Computed values

When rhombohedral NaSb2Si2O6N (No. 155) is calculated with diffusion Monte Carlo on cohesion (with LDA's fixed nodes), the cohesive energy by diffusion Monte Carlo is 5.05 eV per atom.
We ran GGA-PBEsol on trigonal SrSn2Bi2As4 (No. 164) and found that its net magnetic moment is 0.00 μB per atom.
We ran r²SCAN on tetragonal Hf2VAu (No. 139) and found that its formation energy is -0.21 eV per atom.
We ran r²SCAN on trigonal CaZn2Cl6 (No. 162) and found that its density is 3.09 g/cm³, its energy above competing phases is 43 meV/atom and its cohesive energy is 3.21 eV/atom.
When orthorhombic LiYVO4 (No. 57) is calculated with r2SCAN+U, the volume is 11.0 Å³ per atom.
We ran r²SCAN on orthorhombic SrHf2CoP4 (No. 65) and found that its formation energy is -0.93 eV per atom.
When Na3Co2NiGeAs2 (Pmmn) (no spin) is calculated with r²SCAN, the density is 4.93 g/cm³, the cohesive energy is 3.27 eV/atom and the states at Fermi level is 0.716 per eV per atom.
We ran r²SCAN on hexagonal Li4O (No. 191) and found that its density is 1.08 g/cm³, its energy above competing phases is 278 meV/atom, its cohesive energy is 2.74 eV/atom and its states at Fermi level is 0.15 per eV per atom.